DFT (r2SCAN) run on monoclinic calcium palladium antimonide Ca2Pd6Sb (#12) finished: D_calc = 8.13 g/cc, formation energy with respect to competing phases = 30 meV per atom, cohesive energy of the solid = 4.11 eV/atom, Fermi-level density of states = 0.46 per eV per atom
DFT (r2SCAN) run on ZnHfN2 (R-3m), no spin finished: D_calc = 10.14 g/cc, cohesive energy of the solid = 5.42 eV/atom
hybrid DFT (HSE06) run on rhombohedral lanthanum gallium aluminum oxide La8GaAl7O24 (#148) finished: D_calc = 6.65 g/cc, formation energy with respect to competing phases = 5 meV per atom
r2SCAN+U run on wadsleyite-type Co2O4Si finished: D_calc = 5.03 g/cc, formation energy with respect to competing phases = 23 meV per atom; vs lab value: density = 5.044 g/cm³ (beta (modified spinel), from unit cell)
DFT (r2SCAN) run on orthorhombic zirconium tantalum silicide Zr3TaSi2 (#42) finished: D_calc = 7.70 g/cc, formation energy with respect to competing phases = 44 meV per atom, cohesive energy of the solid = 6.49 eV/atom, Fermi-level density of states = 0.41 per eV per atom
r2SCAN+rVV10 run on Zn3Ga2Se6 (P3m1) finished: D_calc = 5.38 g/cc, formation energy with respect to competing phases = 121 meV per atom, cohesive energy of the solid = 3.15 eV/atom, Fermi-level density of states = 0.09 per eV per atom
r2SCAN+rVV10 run on cubic lanthanum magnesium nitride La3MgN (#221) finished: D_calc = 5.49 g/cc, formation energy with respect to competing phases = -34 meV per atom, cohesive energy of the solid = 4.59 eV/atom, Fermi-level density of states = 0.85 per eV per atom
r2SCAN+rVV10 run on trigonal AsTe2Th2 (#164) finished: D_calc = 7.71 g/cc, formation energy with respect to competing phases = 91 meV per atom, cohesive energy of the solid = 5.57 eV/atom, Fermi-level density of states = 0.39 per eV per atom
r2SCAN+rVV10 run on tetragonal calcium chromium oxide CaCrO4 (#141) finished: D_calc = 3.22 g/cc, formation energy with respect to competing phases = -167 meV per atom, cohesive energy of the solid = 5.46 eV/atom; vs lab value: density = 3.12 g/cm³
DFT (r2SCAN) run on monoclinic yttrium aluminum oxide Y4Al2O9 (#14) finished: D_calc = 4.51 g/cc, formation energy with respect to competing phases = 20 meV per atom, cohesive energy of the solid = 6.98 eV/atom; vs lab value: density = 4.497 g/cm³ (ceramic, 99.5% dense, spark plasma sintered at 1800 C, Archimedes)
r2SCAN+U run on monoclinic barium yttrium vanadium oxide Ba2YV3O11 (#14) finished: D_calc = 4.48 g/cc, formation energy with respect to competing phases = 8 meV per atom
r2SCAN+rVV10 run on Ag2HgGeTeSe3 (P1) finished: D_calc = 6.67 g/cc, formation energy with respect to competing phases = 20 meV per atom, cohesive energy of the solid = 2.91 eV/atom
r2SCAN+rVV10 run on rhombohedral indium selenide In3Se4 (#166) finished: D_calc = 6.20 g/cc, formation energy with respect to competing phases = 12 meV per atom, cohesive energy of the solid = 3.32 eV/atom, Fermi-level density of states = 0.14 per eV per atom
r2SCAN+rVV10 run on rhombohedral copper tin antimonide CuSn2Sb3 (#160) finished: D_calc = 7.17 g/cc, formation energy with respect to competing phases = 102 meV per atom, cohesive energy of the solid = 3.15 eV/atom, Fermi-level density of states = 0.43 per eV per atom
DFT (r2SCAN) run on Pt3Sn2 (Cmcm) finished: D_calc = 14.46 g/cc, formation energy with respect to competing phases = 24 meV per atom, cohesive energy of the solid = 5.21 eV/atom, Fermi-level density of states = 0.35 per eV per atom
DFT (r2SCAN) run on monoclinic Mg2N8Si5 (#4) finished: D_calc = 2.91 g/cc, formation energy with respect to competing phases = 132 meV per atom, cohesive energy of the solid = 5.53 eV/atom
r2SCAN+rVV10 run on tetragonal copper mercury aluminum telluride CuHg2AlTe4 (#121) finished: D_calc = 6.79 g/cc, formation energy with respect to competing phases = 7 meV per atom, cohesive energy of the solid = 2.69 eV/atom
r2SCAN+rVV10 run on monoclinic OsSbTe (#14) finished: D_calc = 10.91 g/cc, formation energy with respect to competing phases = -11 meV per atom, cohesive energy of the solid = 4.71 eV/atom; vs lab value: density = 10.96 g/cm³ (arsenopyrite type, 298 K, X-ray density)
DFT (r2SCAN) run on orthorhombic yttrium germanide YGe5 (#63) finished: D_calc = 6.14 g/cc, formation energy with respect to competing phases = 191 meV per atom, cohesive energy of the solid = 4.07 eV/atom, Fermi-level density of states = 0.41 per eV per atom
DFT (r2SCAN) run on hexagonal titanium silicide Ti5Si3 (#193) finished: D_calc = 4.38 g/cc, formation energy with respect to competing phases = -37 meV per atom, cohesive energy of the solid = 5.48 eV/atom, Fermi-level density of states = 0.49 per eV per atom; vs lab value: density = 4.32 g/cm³ (hexagonal, theoretical density)
DFT (r2SCAN) run on orthorhombic lithium niobium oxide LiNb2O5 (#63) finished: D_calc = 4.52 g/cc, formation energy with respect to competing phases = 49 meV per atom, cohesive energy of the solid = 6.31 eV/atom, Fermi-level density of states = 0.14 per eV per atom
DFT (r2SCAN) run on tetragonal Ta-Ir-Al compound Ta3Ir4Al (#123) finished: D_calc = 18.25 g/cc, formation energy with respect to competing phases = 6 meV per atom, cohesive energy of the solid = 7.77 eV/atom, Fermi-level density of states = 0.57 per eV per atom
r2SCAN+U run on olivine-type CaGeMnO4 finished: D_calc = 4.08 g/cc, formation energy with respect to competing phases = -16 meV per atom
DFT (r2SCAN) run on cubic V-Cr compound VCr (#221), spin polarisation off finished: D_calc = 7.04 g/cc, cohesive energy of the solid = 4.03 eV/atom, Fermi-level density of states = 0.935 per eV per atom